Crystal	Symmetry	Theory	Conduction-band density-of-states effective mass [m_0]	Effective density of states in the conduction band at room temperature [cm⁻³]	Spacing of the two lowest conduction bands in the spin channel of the CBM [eV]	Hole effective mass [m_0]	Hole DOS mass m_dh [m_0]	Effective DOS N_v (T = 300 K) [cm⁻³]
Na2CoC2O6	No. 2	r2SCAN+U	22	2.7e+21	0.63	3.8	3.9	1.9e+20